DFT results

| compound | symmetry | system | method | result |
|---|---|---|---|---|
| clean TiN(100) slab | - | C atom (bonded to N and 2 C; 3.3 Å above the adsorbate-free surface's top heavy atom) of intact adsorbed benzotriazole, surface concentration Γ = 0.86 nm⁻² | r²SCAN+rVV10 | bond length C-N 1.36 Å; shortest bond length C-C 1.39 Å; longest bond length C-C 1.41 Å |
| corundum (Al2O3) | - | nitrogen-carbon pair (NO–CO), C1 geometry, q = +3 | PBEsol at r²SCAN's lattice | bond length C-N (at the defect) 1.297 Å |
| β-Si3N4 | P63/m | interstitial C, charge -1, Cs symmetry | DFT-r2SCAN | bond length C-N (at the defect) 1.479 Å; net spin moment 1 μB |